Calculated properties

According to r²SCAN, a Zn atom (bonded to 5 O; 3.52 Å from the defect) at an O vacancy holding one H (charge -1; as H on metal; the missing O was bonded to 1 Ga and 2 Zn; nearest metals Zn at 1.2 Å, Zn at 1.8 Å, Ga at 1.9 Å, Zn at 3.3 Å and Ga at 3.8 Å) in a-InGaZnO4 at a low density of 5.53 g/cm³ (remark: not checked against measurements; a learned potential made the glass; it may ionize in a larger cell; metals trap two of the electrons, and in HSE06 such forms are almost never as stable as charge +1; without the cell's charged background, about 0.2 eV higher per unit of positive charge; with the core hole its sign may differ) has an initial-state Zn 1s binding-energy shift (relative to its element's mean in the defect-free film) of -0.12 eV and an initial-state Zn 1s binding-energy shift (relative to the same atom without the defect) of -0.12 eV.

At the r2SCAN+rVV10//rev-vdW-DF2 level, the decomposition of surface-bound RhF6 to surface-bound RhF5 and F on Rh(111) with 9.9 coadsorbed Si atoms per nm² (supercell area of 1.01 nm²) (remark: the same calculation in rev-vdW-DF2 missed its lab check on clean surfaces' barriers; the slab's lower magnetic state isn't used; further bonds break past the saddle) shows an energy of the transition state relative to the gas-phase reactant of -8.31 eV and an energy of the transition state less that on the clean surface, both relative to the gas of -3.66 eV.

At the harmonic transition-state theory on optB88-vdW//rev-vdW-DF2 level, the reaction Ru(acac)3* → Ru(CH3C(O)CHC(CH2)O)(acac)2* + H* on Ru(10-15) precovered with 8.9 H per nm² (1.69 nm² cell, acac: acetylacetonate) (remark: the same calculation in rev-vdW-DF2 missed its lab check on clean surfaces' barriers; may be too fast, as any rise to the separated fragments isn't counted) shows a log10 of the forward rate constant in s⁻¹ (200 °C) of 11.4, a log10 of the forward rate constant in s⁻¹ (300 °C) of 11.6, a log10 of the forward rate constant in s⁻¹ (400 °C) of 11.8 and a log10 of the reaction probability per collision from the gas (300 °C, if the layer doesn't block it) of 0.0.

At the r2SCAN ΔSCF level, an O atom (bonded to 2 Ti at 1.92 to 1.94 Å and 1 Hf at 2.10 Å; bonded to the added Ti; 2.0 Å into the monoclinic HfO2(010) from the electrode's outer plane) at Ti on Hf's site (2.9 Å into the monoclinic HfO2(010) from the electrode's outer plane) in a stack of stack of HfO2 (monoclinic, (010) orientation) between TiN(001) electrodes with its oxygen content raised by 7.5 atoms/nm² (remark: atoms' shifts narrowly missed their lab check; one small model of the interface) shows a core-level O 1s binding-energy shift (relative to the same atom without the defect) of 0.05 eV.

According to r2SCAN on r2SCAN+rVV10 geometries, a surface Ti atom (bonded to 5 N, and to Co and C of the adsorbate; 0.3 Å above the adsorbate-free surface's top heavy atom) beside the adsorbed product of the step CoCp(CO)2 → Co(C5H5)(CO)* + CO* on pristine TiN (100) facet (surface concentration Γ = 0.86 nm⁻²) (remark: the product may have lower forms) has a Bader charge of Ti (ground state) of 1.80 e and a Bader charge of Ti (with the core hole, counting its charge) of 1.44 e.

At the GGA-PBEsol level, Mo replacing Cu at the Σ5 [001](210) symmetrical tilt boundary of fcc Cu (one molybdenum atom for every 0.14 nm² of grain boundary, elongated normal to it at 0 K with transverse dimensions constrained, 30-site bicrystal of least width 3.6 Å, boundaries separated by 12 Å, strain based on the clean bicrystal's length, positive values tensile) shows a normal stress (at 0% strain) of -4.2 GPa, a normal stress (at 3% strain) of 2.7 GPa, a normal stress (at 6% strain) of 8.6 GPa, a normal stress (at 9% strain) of 13.3 GPa, a normal stress (at 12% strain) of 16.9 GPa and a normal stress (at 15% strain) of 19.5 GPa.

According to HISS, an O vacancy near the interface of HfO2 on GaN(0001) (3.9 Å into the amorphous HfO2 from interface 2, the N face, (000-1), of GaN against HfO2, at a site bonded to 4 Hf) (remark: one site in one model; the defect moves or rebonds away from this site; a lower structure may be missing; the same calculation in HSE06 missed its lab check) has a transition level above valence band of GaN (+2/0) of 3.93 eV.

According to GGA-PBEsol, Si self-diffusion along the Σ5 (310)[001] symmetric tilt grain boundary in diamond-cubic Si (charge state q = 0) (remark: not checked against measurements; not relaxed in its magnetic state; a lower path may exist) has an activation energy in the easiest direction minus the bulk's of -1.02 eV.

According to PW6B95-D3(BJ)//ωB97X-D3(BJ), the insertion SiH(CH3)3(g) + SiF2(g) → CH3Si(CH3)2SiHF2(g) has a reaction enthalpy at 298 K of -120.5 kJ/mol.

At the G0W0 from r2SCAN + r2SCAN+rVV10 relaxation energies level, interstitial Co in As2Se3 (C2/m) (remark: a lower state may be missing; less sure for a partly filled d or f shell; a charge may not be stable; not converged with the cell's size; not checked against measurements) shows a transition level above valence band (+3/+2) of 0.29 eV.

According to rev-vdW-DF2, CF2(a) → CF(a) + F(a) on the Pt(111) facet (remark: not checked against measurements) has a reaction energy (each species adsorbed separately) of 0.02 eV.

According to r2SCAN+rVV10, the band of the rock of CH3 bonded to Si (mixed with the antisymmetric Si-C stretch of CH3 bonded to Si; motion of the slab's own bonds; the 2nd highest in wavenumber of 3 such; 5 modes per cell) at the reacting site after the step O-H* + HfCl4 → O-HfCl3* + HCl on α-cristobalite SiO2(101) with OSi(CH3)3 and OH surface densities of 2.4 and 2.4 nm⁻², respectively (1.6 nm² surface cell) (remark: such values missed their lab check in r2SCAN+rVV10; one of several forms of this termination; the product may have lower forms; less sure, as it couples to atoms that were held) has a harmonic wavenumber (intensity-weighted mean) of 795 cm-1 and a harmonic wavenumber with D in place of H of 679 cm-1.

According to HSE06 on r2SCAN geometries, a Ga atom (with a share of the trapped electrons; neighbours O at 1.89, 1.90 and 1.97 Å; nearest metal Zn at 2.56 Å; 1.52 Å from the defect) at an O vacancy (charge 0; the missing O was bonded to 1 Ga and 2 Zn; nearest metals Ga at 1.5 Å, Zn at 1.8 Å, Zn at 2.1 Å, Ga at 2.8 Å and Ga at 3.3 Å) in gallium zinc oxide (amorphous, 1 Ga per 1 Zn) (remark: such values missed their lab check; a learned potential made the glass) has a quadrupole coupling C_Q of ⁷¹Ga of 38.9 MHz and a field-gradient asymmetry η of 0.41.

At the GGA-PBEsol level, diffusion of the pair of substitutional Cl and a vacancy on Ir sites along the Σ5 (310)[001] symmetric tilt grain boundary in CsCl-type IrAl (remark: not checked against measurements; a path might leave an antisite behind; a lower path may exist) shows a migration barrier (along [1-30]) of 5.29 eV, a migration barrier in the easiest direction minus the bulk's of -2.12 eV and a migration barrier in the easiest direction minus the bulk's, plus the segregation energy of -3.41 eV.

According to r²SCAN, Ge on La's site next to N on O's site in hexagonal La2O3 (P-3m1) (in its lowest form at each charge) (remark: not checked against measurements) has a relaxation volume (charge 0) of -1.3 Å³, a slope of the formation energy with tensile biaxial strain in the (001) plane (charge 0) of 168 meV/% and a slope of the formation energy with tensile strain under uniaxial stress along [100] (charge 0) of 32 meV/%.

According to r2SCAN+rVV10, the reaction Si-Si + HCl → Si-Cl + H-Si of one molecule with one Si-Si bond in a-SiOₓ (x = 1.75, Si40O70 model) (at one 2.3 Å bond picked for a low product, with the attacked Si bonded to 3 O and 1 Si, and the leaving Si to 3 O and 1 Si at angles of 110°, 110° and 111° to the bond, in the product) (remark: the glass is a bond-switching model) has a distance from the attacked Si to the leaving Si of 3.42 Å, a distance from the attacked Si to the molecule's Cl of 2.00 Å, a distance from the molecule's Cl to the transferred H of 4.30 Å and a distance from the leaving Si to the transferred H of 1.43 Å.

At the r²SCAN level, Al-site Ca next to H in an interstitial position in α-Al2O3 (lowest-energy configuration for each charge state) (remark: one charge would lose its carrier to a band; not checked against measurements) shows a transition level above valence band (+2/+1) of -0.29 eV, a pressure coefficient of the transition level's height above the valence band (+2/+1) of -15 meV/GPa and a pressure coefficient of the transition level's depth below the conduction band (+2/+1) of 65 meV/GPa.

At the r2SCAN+rVV10 level, a free-standing (111) film of 5 cation layers cut from polar orthorhombic (Pca21) ZrO2 (polar axis c, with 1 × (O added as a peroxide) on each face per 46 Å² cell) (remark: not checked against measurements; includes the effect of the field from its faces' net charge; it may have no barrier to the lower form; only metastable) shows an energy change from the bare film (per O added as a peroxide, taking up O2, negative if favorable) of 0.093 eV and an energy above the lowest structure found for this film of 21 meV per cation.

According to r2SCAN+rVV10, a loss peak (mostly the symmetric N-H stretch of NH2 bonded to Si) in the infrared difference spectrum (after less before, reacting groups only, field normal to the surface, 20 cm-1 line width) of the step N-H* + SiMe3(NMe2) → N-SiMe3* + HNMe2 on amorphous Si3N4 surface carrying 4.3 × 10¹⁴ NH2/cm² and 4.3 × 10¹⁴ NH/cm² (1.2 nm² surface cell) (remark: not checked against measurements; one small patch, and a learned potential made the glass; the product may have lower forms) has an infrared intensity lost (per cell, as that of one line of the same height) of 3.5 km/mol.

At the r²SCAN level, Al-site Si next to the Al vacancy in wurtzite AlN (total magnetic moment 1 μB for q = -1 and 0 μB for q = -2, metastable configuration at q = -1) (remark: such values missed their lab check) shows an emission width at 0 K (electron capture at charge -1) of 0.53 eV and an emission width at 0 K (hole capture at charge -2) of 0.42 eV.

At the rev-vdW-DF2//r2SCAN+rVV10 level, the reaction OH* + H2S → SH* + H2O (surface group's replacement) on hydroxylated wurtzite ZnO(0001), with 5.6 bridging OH per nm² (1.08 nm² cell) (remark: not checked against measurements; the polar slab has an unscreened field) shows an adsorption energy before reaction (negative if bound) of -0.30 eV and a reaction energy (from the separated reactants to the separated products, at the best site found) of -0.62 eV.

According to G0W0@ωB97X-D3(BJ)//ωB97X-D3(BJ), gaseous AuBr3 (name: gold tribromide) (remark: not checked against measurements) has a binding energy of occupied level 13 (counted from the highest, with levels of like energy grouped) of 24.0 eV and a binding energy of occupied level 14 (counted from the highest, with levels of like energy grouped) of 25.0 eV.

At the HISS level, a carbon dangling bond (three silicon neighbors) with added chlorine near the interface between Al2O3 and the (0001) face of 4H-SiC (in the 4H-SiC, 1.0 Å away from interface 2 with Al2O3, C face (000-1)) (remark: one site in one model; shallow levels aren't counted; a lower structure may be missing; includes a wider rearrangement of the stack; involves a charge that breaks a bond of the interface's own; the carrier is trapped on other atoms nearby) shows a stable charge with the Fermi level at the VBM of 4H-SiC of 0.00 e and a stable charge with the Fermi level at the CBM of 4H-SiC of -2 e.

According to PBEsol at r2SCAN's lattice, N-site O next to H in an interstitial position in BN (F-43m, #216) (q = 0, C3v) has a bond length H-B (at the defect) of 1.139 Å and a mean distance from O to 3 B neighbours (for the defect's O) of 1.549 Å.

According to HSE, Nb on Hf's site next to Y on Hf's site in monoclinic HfO2 (P21/c) (charge -1, spin 1/2, about C1 symmetry, nucleus: Hf with 7 O at 2.06 to 2.25 Å, 3.44 Å from the atom with the most spin) (remark: hardly checked against measurements for such a metal; the isotropic part lacks core polarization) has an isotropic ¹⁷⁷Hf hyperfine coupling a of 7.76 MHz and an axial ¹⁷⁷Hf hyperfine coupling b (A∥ = a + 2b) of -0.18 MHz.

According to PBE0-D3(BJ) on r2SCAN+rVV10 geometries, one H2 molecule in glassy Zr2Al2O7 (at the bottleneck in one periodic cell, closest contact 1.61 Å between H of the gas and O of the glass, opening centred 1.3 Å from the nearest atom of the undisturbed structure) (remark: not checked against measurements; a learned potential made the glass; bonds of the glass change; for the intact gas, which may also react with the glass; the gas reacts beyond the saddle) has a barrier to permeation (highest point of the easiest path through the glass, relative to the free gas) of 2.04 eV and a barrier to diffusion (highest point of the easiest path through the glass, relative to the lowest site) of 1.61 eV.

According to r2SCAN on HSE06 geometries, Ga-site Si next to H in an interstitial position in zincblende GaP (F-43m, #216) (charge +1, spin 1/2, about C3v symmetry, nucleus: Ga with 4 P at 2.34 to 2.37 Å, 6.49 Å from the atom with the most spin, mean of 3 alike) (remark: this charge is never the stable one; the isotropic part lacks core polarization; in a test radical the isotropic part was over 25% off the all-electron value) has an isotropic ⁶⁹Ga hyperfine coupling a of 52.2 MHz and an axial ⁶⁹Ga hyperfine coupling b (A∥ = a + 2b) of 3.28 MHz.

According to RPBE + harmonic transition-state theory on rescaled r2SCAN geometries and vibrations, O migration by the interstitial mechanism in W2C (P-31m) (in the fastest direction, within the (001) plane) (remark: not checked against measurements; most of the impurity would be trapped at vacancies, so a measured diffusivity would be lower) has a log10 of the diffusivity in m²/s (100 °C) of -18.3, a log10 of the diffusivity in m²/s (400 °C) of -13.2, a log10 of the diffusivity in m²/s (800 °C) of -10.8, an activation energy of diffusion (Arrhenius slope at 400 °C) of 0.86 eV and a log10 of the diffusion prefactor D0 in m²/s (400 °C) of -6.7.

At the BEEF-vdW on rev-vdW-DF2 geometries level, an ordered monolayer of the carboxylic acid C7H6O2 (R-COOH → RCOO* + H*, R = phenyl, H* on a surface anion) on uncoated rutile-phase GeO2(110) (grafting density 2.8 molecules/nm², 1 per simulation cell) (remark: not checked against measurements; sensitive to the slab's thickness) shows a reaction energy per molecule (from the uncoated surface and the gas, negative if favourable) of -1.73 eV.

At the r²SCAN level, interstitial Pd (Pd_i) diffusion in W (Pm-3n, #223) (remark: not checked against measurements; activation energies built on it missed their lab check) shows a migration barrier (in all three dimensions) of 0.42 eV.

At the r²SCAN level, a Ga atom (bonded to 4 O; 3.42 Å from the defect) at an O vacancy (charge +2; the missing O was bonded to 3 In; nearest metals In at 2.4 Å, In at 2.5 Å, In at 3.0 Å, Zn at 3.1 Å and In at 3.2 Å) in amorphous indium gallium zinc oxide with an atomic ratio of In:Ga:Zn = 3:1:1 (remark: not checked against measurements; a learned potential made the glass; without the cell's charged background, about 0.2 eV higher per unit of positive charge; with the core hole its sign may differ) shows an initial-state Ga 1s binding-energy shift (relative to its element's mean in the defect-free film) of -0.07 eV and an initial-state Ga 1s binding-energy shift (relative to the same atom without the defect) of 0.07 eV.

According to HSE06 on r2SCAN geometries, a Zn atom (bonded to 4 O at 1.91 to 2.15 Å) in amorphous indium gallium zinc oxide with an atomic ratio of In:Ga:Zn = 5:1:6 (defect-free quenched configuration #6) (remark: such values missed their lab check; a learned potential made the glass) has a quadrupole coupling C_Q of ⁶⁷Zn of 27.1 MHz.